First-principles data

Compound & Symmetry & Case & Functional & Result \\
\hline
wurtzite MgTe & P6$_3$mc & Li atom occupying a Mg lattice site & the study of a defect (r2SCAN+rVV10, against HSE06's band edges, with one trapped carrier's self-interaction removed) & defect formation energy (DFE) with E$_F$ at the center of the band gap, under defect-favoring growth conditions 0.09 eV \\
Al2 O4 Sn1 & Ama2 & N atom occupying an O lattice site & the study of a defect (r2SCAN, against HSE06's band edges, with one trapped carrier's self-interaction removed) & defect formation energy (DFE) with E$_F$ at the center of the band gap, under defect-favoring growth conditions 2.17 eV \\
anti-bixbyite Mg$_3$N$_2$ & - & Li atom occupying a Mg lattice site & the study of a defect (r2SCAN, against HSE06's band edges, with one trapped carrier's self-interaction removed) & defect formation energy (DFE) with E$_F$ at the center of the band gap, under defect-favoring growth conditions 1.43 eV \\
Lu1 O7 Sb1 Sc2 & Cmcm & Cl at an interstitial site & the study of a defect (r2SCAN, against HSE06's band edges) & defect formation energy (DFE) with E$_F$ at the center of the band gap, under defect-favoring growth conditions 4.62 eV; chlorine interstitial defect formation energy relative to the pure element, with the Fermi level at midgap 3.42 eV \\